DFT results

| formula | system | method | remark | result |
|---|---|---|---|---|
| non-crystalline In-Zn oxide of metal composition In:Zn = 5:1 | In atom (bonded to 5 O and 1 H; to 6 O without the defect; 1.90 Å from the defect) at an O vacancy holding two H (charge 0; as two H on metals; the missing O was bonded to 2 In and 1 Zn; nearest metals Zn at 2.0 Å, In at 2.2 Å, In at 2.5 Å, Zn at 2.7 Å and In at 3.5 Å) | HSE06 on r2SCAN geometries | such values missed their lab check, which had only other elements; a learned potential made the glass; includes a lasting rearrangement of the glass | quadrupole coupling constant C_Q of ¹¹⁵In -223 MHz |
| amorphous In-Ga oxide (In:Ga = 2:1) | In atom (bonded to 6 O; 3.35 Å from the defect) at an O vacancy (charge 0; the missing O was bonded to 3 In; nearest metals In at 1.7 Å, In at 2.0 Å, In at 2.2 Å, In at 3.2 Å and In at 3.3 Å) | HSE06 on r2SCAN geometries | such values missed their lab check, which had only other elements; a learned potential made the glass | quadrupole coupling constant C_Q of ¹¹⁵In 225 MHz |
| non-crystalline In-Ga oxide of metal composition In:Ga = 3:1 | In atom (bonded to 5 O and 1 H; to 6 O without the defect; 2.17 Å from the defect) at an O vacancy holding two H (charge +2; as one H on metal and a hydroxyl; the missing O was bonded to 3 In and 1 Ga; nearest metals Ga at 2.0 Å, In at 2.1 Å, In at 2.2 Å, In at 2.4 Å and In at 3.6 Å) | r2SCAN | such values missed their lab check, which had only other elements; a learned potential made the glass | quadrupole coupling constant C_Q of ¹¹⁵In 215 MHz; η (EFG) 0.51 |
| amorphous 2:1:3 indium-gallium-zinc oxide | In atom (bonded to 6 O; 3.78 Å from the defect) at an O vacancy (charge +2; the missing O was bonded to 2 In and 2 Zn; nearest metals Zn at 2.1 Å, In at 2.3 Å, In at 2.3 Å, Zn at 2.4 Å and Zn at 3.5 Å) | HSE06 on r2SCAN geometries | such values missed their lab check, which had only other elements; a learned potential made the glass | quadrupole coupling constant C_Q of ¹¹⁵In 378 MHz |